Formula & Space group & System & Method & Result \\
\hline
YScCdAg & F-43m, No. 216 & - & vdW-DF3-opt1 & electronic density of states near the Fermi level (within about 0.2 eV) 1.010 states/eV per atom; Fermi velocity averaged over the Fermi surface 3.234 10⁵ m/s \\
3R-niobium diselenide & R3m, No. 160 & under uniaxial strain of -1.5% in the [11-20] direction & LDA & electronic density of states near the Fermi level (within about 0.2 eV) 0.861 states/eV per atom; Fermi velocity averaged over the Fermi surface 2.676 10⁵ m/s; energy relative to the unstrained structure 2.225 meV per atom; tension-positive uniaxial stress -2.197 GPa \\
Sr$_{2}$Au & Pnnm, No. 58 & ε$_{biax}$ = -1.2% in the (010) plane & LDA & electronic density of states near the Fermi level (within about 0.2 eV) 0.582 states/eV per atom \\
B11 TiAg & - & +3.6% [100]/[001] shear strain & HISS & electronic density of states near the Fermi level (within about 0.2 eV) 0.293 states/eV per atom; Fermi velocity averaged over the Fermi surface 4.417 10⁵ m/s; energy relative to the unstrained structure 4.318 meV per atom; shear stress σ$_{s}$ 2.183 GPa \\